Calculated properties

Compound  Space group  System  Functional  Remark  γ_surf [J m⁻²]
(100)-oriented A15 Mo₃Ge surface  -  alternate slab termination  DFT (r2SCAN)  -  2.6
(43̄1̄1)-oriented Pt₄Er₃ surface  R3̄  -  DFT (r2SCAN)  -  1.4
(331)-oriented AlCu₂Sc surface  Fm3̄m  -  r2SCAN+rVV10  -  1.9
K3W2Co4As6  Immm  (101) surface  DFT (r2SCAN)  -  0.6
(010)-oriented Ti₂YSi surface  Cmcm  -  DFT (r2SCAN)  -  0.9
(0001)-oriented ScTlSe₂ surface  P6₃/mmc  -  r2SCAN+rVV10  -  0.3
(001)-oriented Rh₂SrGe₂ surface  I4/mmm  -  DFT (PBE)  -  0.9
(110)-oriented BiPdLa surface  P4/nmm  -  DFT (r2SCAN)  -  0.6
(110)-oriented Ni₂YbB₂C surface  I4/mmm  spin-restricted  DFT (r2SCAN)  -  1.9
(011̄5)-oriented AuCoO₂ surface  R3̄m  spin-restricted  DFT (r2SCAN)  -  1.5
(100)-oriented half-Heusler RhTiSb surface  F4̄3m  -  r2SCAN+rVV10  may be polar  2.2
(101̄4)-oriented hR24-WB₃ surface  -  -  DFT (r2SCAN)  -  3.4
(101̄0)-oriented Al₃Pd₂Th surface  P6/mmm  -  r2SCAN+rVV10  -  1.8
(0001)-oriented Ag₄Pd₉Ba₄H₂ surface  R3̄m  -  DFT (r2SCAN)  -  0.3
(111)-oriented BiPtLi₂ surface  F4̄3m  -  r2SCAN+rVV10  -  0.7
LaAu  Pnma  (100) surface  DFT (PBE)  -  0.8
(101̄4)-oriented AlCo₃O₆ surface  R3  spin-restricted  DFT (r2SCAN)  may be polar  2.7
(103)-oriented Ni₂KAs₂ surface  I4/mmm  spin-restricted  DFT (PBE)  perhaps lowered by a distortion  0.5
(001)-oriented LiHS surface  P4/nmm  -  r2SCAN+rVV10  -  0.1
(101̄1)-oriented ordered Zr₀.₅Ti₀.₅O surface  P6̄  -  DFT (r2SCAN)  -  2.0
(001)-oriented TlRuSc₂ surface  P4/mmm  -  r2SCAN+rVV10  -  1.2
SnS2  Fd-3m  (111) surface  r2SCAN+rVV10  -  0.5
Li2Ce4N4S3  R-3m  (0001) surface  r2SCAN+rVV10  -  0.5
(201)-oriented Dy₂S₃ surface  Pnma  -  DFT (r2SCAN)  may be polar  0.8
LaRe3B2  P6/mmm  (11-21) surface  DFT (PBE)  -  1.9
(101)-oriented Th₂BiN₂ surface  I4/mmm  -  DFT (PBE)  -  0.8
(001)-oriented Y₂ON surface  P4/mmm  -  DFT (r2SCAN)  -  1.2
(312)-oriented Pt₅SiSb₂ surface  I4/mcm  -  DFT (r2SCAN)  perhaps lowered by a distortion  0.3
(110)-oriented NiPrSi surface  I4₁md  spin-restricted  DFT (r2SCAN)  -  1.3
(001)-oriented Ca₅HO₄ surface  I4/m  -  r2SCAN+rVV10  -  0.5
(210)-oriented PdSr surface  Pm3̄m  -  r2SCAN+rVV10  perhaps lowered by a distortion  0.8
(213̄0)-oriented Pd₉P surface  P6̄2m  -  DFT (r2SCAN)  -  1.5